r²SCAN+rVV10 gives the S2 Tl1 Tm1(0001) surface (R-3m) a surface formation energy of 0.33 J/m^2.